Calculated properties

Crystal  Symmetry  Theory  Remark  Energy of mixing from Cd2HgZnSe3S and Cd2HgZnTe3S in the Pmm2 structure [meV/atom]
Cd2HgZnTe2SeS  Pmm2  DFT (LDA)  doubtful: it includes the strain energy of another functional's geometry  17.14
Cd2HgZnTeSe2S  Pm  PBEsol+D3(BJ)  -  7.769